| Formula | Symmetry | System | Theory | Remark | Near-Fermi-level density of states (DOS, window half-width ≈ 0.4 eV) [states/eV per atom] |
|---|---|---|---|---|---|
| Zn2Se3O | Pn-3m, #224 | - | mBEEF | - | 0.656 |
| cubic niobium monocarbide | - | barium at the niobium position (Ba_Nb), 1 in every 16 substituted | vdW-DF3-opt2 | - | 0.375 |
| Pt3Pd13 | Amm2 | Au substituting for Pd (site 2 of 7), 1 in 26 | r2SCAN+SOC | - | 1.512 |
| Ca2Pt2Pd2P3 | I-4m2, #119 | neutral calcium-on-platinum antisite defect (Ca_Pt), supercell of 36 atoms | PBEsol | doubtful: it relaxed to a cell whose proportions differ from the given one's by over 8% | 0.367 |